When La3ReO8 (Cmcm) is calculated with WC, the theoretical bandgap energy is 1.89 eV.